Simulation summary

cubic samarium dihydride (SmH2) (space group Fm-3m); r2SCAN; N(E) within ~0.2 eV of EF: 1.730 states/eV per atom; mean Fermi speed: 0.448 10⁵ m/s; electron spin polarization in an energy window around EF: 95.71 %; largest on-site spin moment: 5.452 μB
ScPtGaAl (space group Cmc21); PBEsol; N(E) within ~0.2 eV of EF: 0.390 states/eV per atom; Voigt–Reuss–Hill shear modulus: 60.04 GPa; Hill-averaged Young's modulus: 155.6 GPa; Poisson's ratio (Voigt–Reuss–Hill average): 0.296; speed of sound (longitudinal, polycrystalline): 4.988 km s⁻¹; vt (polycrystal): 2.685 km s⁻¹
PdCuZnAl (space group P4mm); HISS; N(E) within ~0.2 eV of EF: 0.215 states/eV per atom; mean Fermi speed: 12.77 10⁵ m/s
hexagonal FeAl6Ge2 (space group P-62m); HSE12; N(E) within ~0.2 eV of EF: 0.213 states/eV per atom
Ba2Cu4Zn5 (space group C2/m), (001) surface, 6.2 Å film; BLYP (remark: doubtful); N(E) within ~0.2 eV of EF: 0.630 states/eV per atom
NbPdSi (space group Pnma), (010) surface, 3.7 Å film; rMS-RPBEl; N(E) within ~0.2 eV of EF: 0.752 states/eV per atom
Ir2NiGe4, slab model of the (001) surface, film thickness ~11 Å, plane indexed on the ordered lattice, Pt replacing the outermost Ir atoms; MS1; N(E) within ~0.2 eV of EF: 0.402 states/eV per atom
CdSn2As2 (space group R-3m), (11-20) surface, 4.0 Å film; optB88-vdW; N(E) within ~0.2 eV of EF: 0.458 states/eV per atom